DFT results

* zinc-blende GaAs (space group F-43m), Be on Ga's site next to N on As's site, charge -1, atom: Be with 1 N at 1.77 Å and 3 As at 2.43 to 2.44 Å, part of the defect: r2SCAN ΔSCF (remark: such values missed their lab check, which had only other elements; one k-point can split like atoms by about 0.3 eV; functionals differ on Be's initial-state shifts) Be 1s initial-state CLS vs. Be_Ga (q = -1) 0.43 eV, final-state contribution to the Be 1s core-level shift relative to Be on the Ga site in charge state -1 0.41 eV
* 4H-silicon carbide, (F$_\text{C}$–Be$_\text{Si}$) defect complex, 4H polytype, charge +1, on the C site with 4 Si at 1.89 Å and the Si site with 4 C at 1.89 to 1.90 Å, atom: Be with 3 C at 1.79 to 1.80 Å, part of the defect: r2SCAN ΔSCF (remark: such values missed their lab check, which had only other elements; functionals differ on Be's initial-state shifts) Be 1s initial-state CLS vs. Be_Si (q = -2) 1.43 eV, final-state contribution to the Be 1s core-level shift relative to Be on the Si site in charge state -2 0.36 eV